First-principles data

[optB88-vdW//r2SCAN+rVV10] non-crystalline HfO2 with 6.7 surface OH groups per square nanometer, reaction [C6H4FN]H* + Hf(NMe2)4 → [C6H4FN]Hf(NMe2)3* + HNMe2 (Hf(NMe2)4 = tetrakis(dimethylamido)hafnium) at a full inhibitor layer of FC6H4NH2 (bound by FC6H4NH2 + OH* → C6H5NF* + H2O; 3.3 per nm²), 1.19 nm² cell (remark: not checked against measurements; one patch of a glass that a learned potential made; other bonds change too): reaction energy (from the separated reactants to the adsorbed products) = -0.07 eV, reaction energy (from the separated reactants to the separated products) = -0.03 eV
[ωB97M-V//r2SCAN+rVV10] amorphous Si3N4 with surface densities of 4.3 NH2 and 4.3 NH per nm², reaction N-H* + Cu(dmap)2 → N-Cu(dmap)* + Hdmap (Cu(dmap)2 = bis(1-dimethylamino-2-propoxo)copper), 2.33 nm² cell (remark: not checked against measurements; its edge-sharing tetrahedra may be unusually reactive; one patch of a glass that a learned potential made; the slab has a lower form): reaction energy (from the separated reactants to the adsorbed products) = -1.02 eV, reaction energy (from the separated reactants to the separated products) = 0.08 eV, desorption energy of the gaseous product = 1.10 eV
[HSE06-D3(BJ)//r2SCAN+rVV10] amorphous SiO2 with 4.1 OH per nm², reaction CoCp(CO)2 → Co(C5H5)(CO)* + CO (CoCp(CO)2 = dicarbonyl(cyclopentadienyl)cobalt) at a full inhibitor layer of bis(dimethylamino)dimethylsilane (bound by SiMe2(NMe2)2 + H* → SiC4H12N* + C2H7N; 2.1 per nm²), 1.45 nm² cell (remark: not checked against measurements; one patch of a glass that a learned potential made; the slab has a lower form): reaction energy (from the separated reactants to the adsorbed products) = 1.21 eV, reaction energy (from the separated reactants to the separated products) = 1.38 eV
[rev-vdW-DF2//r2SCAN+rVV10] TiN(111) surface with a full O monolayer at bulk-continuation N sites, one in three O present as O-H, reaction CoCp(CO)2 → Co(C5H5)(CO)* + CO (CoCp(CO)2 = dicarbonyl(cyclopentadienyl)cobalt), 0.93 nm² cell (remark: not checked against measurements; a structure isn't fully relaxed): reaction energy (from the separated reactants to the adsorbed products) = 0.97 eV, desorption energy of the gaseous product = 0.23 eV
[r2SCAN+rVV10] bare Co(0001), reaction CoCp(CO)2 → Co(CO)2* + C5H5* (CoCp(CO)2 = dicarbonyl(cyclopentadienyl)cobalt) at a full inhibitor layer of (dimethylamino)trimethylsilane (bound by SiMe3(NMe2) → SiC5H14N* + ½ H2; 2.0 per nm²), 1.47 nm² cell (remark: not checked against measurements; other bonds change too; the inhibitors move aside, over an unknown barrier): reaction energy (from the separated reactants to the adsorbed products) = -0.95 eV
[rev-vdW-DF2//r2SCAN+rVV10] bare Pt(111) slab, reaction Ru(tmm)(CO)3 → Ru(tmm)(CO)2* + CO* (Ru(tmm)(CO)3 = tricarbonyl(trimethylenemethane)ruthenium) at a full inhibitor layer of pyridine (bound by pyridine → C5H4N* + ½ H2; 4.2 per nm²), 1.67 nm² cell (remark: not checked against measurements): reaction energy (from the separated reactants to the adsorbed products) = -0.26 eV
[r2SCAN+rVV10] bare Cu(111) slab, reaction Ru(tmm)(CO)3 → Ru(CO)3* + tmm* (Ru(tmm)(CO)3 = tricarbonyl(trimethylenemethane)ruthenium) at a full inhibitor layer of p-toluidine (bound by toluidine → C7H8N* + ½ H2; 4.0 per nm²), less one molecule per cell,, 1.48 nm² cell (remark: not checked against measurements; the inhibitors move aside, over an unknown barrier): reaction energy (from the separated reactants to the adsorbed products) = -0.39 eV
[rev-vdW-DF2//r2SCAN+rVV10] AlN(0001), with NH2 on three in four of the top Al atoms and NH3 on the rest, carrying the product of RuCpEt(CO)2 → Ru(C5H5)Et(CO)* + CO, reaction Ru(C5H5)Et(CO)* + H2 → RuHEt(CO)* + CpH, 1.00 nm² cell (remark: not checked against measurements; other bonds change too; the polar slab has an unscreened field; the precursor's own reaction is doubtful): reaction energy (from the separated reactants to the adsorbed products) = 0.29 eV, desorption energy of the gaseous product = 0.94 eV
[r2SCAN+rVV10] bare cubic TaN(100), distorted, reaction Hf(OiPr)4 → Hf(OiPr)3* + OiPr* (Hf(OiPr)4 = tetraisopropoxohafnium), 1.54 nm² cell (remark: not checked against measurements; a structure isn't fully relaxed; the ideal slab's distortion is peculiar to this cell): reaction energy (from the separated reactants to the adsorbed products) = -4.11 eV
[rev-vdW-DF2//r2SCAN+rVV10] amorphous TiO2 with 4.1 OH per nm², reaction Ru(acac)2(CO)2 → Ru(acac)(CO)2* + acac* (Ru(acac)2(CO)2 = bis(acetylacetonato)dicarbonylruthenium), 1.46 nm² cell (remark: not checked against measurements; one patch of a glass that a learned potential made): reaction energy (from the separated reactants to the adsorbed products, with the surface annealed) = -0.67 eV
[r2SCAN+rVV10] hydroxylated m-ZrO2(-111) with 4.5 × 10¹⁴ bridging OH/cm², reaction O-[C5H13O2Si]* + MoCl5 → O-MoCl4* + [C5H13O2Si]Cl* at a full inhibitor layer of trimethoxy(propyl)silane (bound by Si(nPr)(OMe)3 + H* → SiC5H13O2* + CH4O; 2.3 per nm²), less one molecule per cell,, 1.33 nm² cell (remark: not checked against measurements; other bonds change too): reaction energy (from the separated reactants to the adsorbed products) = -2.53 eV
[r2SCAN+rVV10] amorphous WO3 with 4.1 OH per nm² (a model of tungsten's native oxide), carrying the product of O-H* + MoCp2H2 → O-MoH2(C5H5)* + CpH, reaction MoH2(C5H5)* + H2 → MoH3(C5H5)* + H* (with that H on an atom that held the fragment), 1.46 nm² cell (remark: not checked against measurements; its electronic state is in doubt; one patch of a glass that a learned potential made): reaction energy (from the separated reactants to the adsorbed products, with the surface annealed) = -0.46 eV